DFT results

| formula | case | theory | remark | mean length of the stretching bonds [Å] |
|---|---|---|---|---|
| α-cristobalite SiO2(101) with 4.9 single silanols per nm² | band of the O-H stretch of weakly hydrogen-bonded OH bonded to Si (one mode per cell) at the reacting site after the step O-H* + Hf(MeCp)2Me(OMe) → O-Hf(MeCp)Me(OMe)* + MeCpH, 1.6 nm² cell | rev-vdW-DF2 | the product may have lower forms | 0.977 |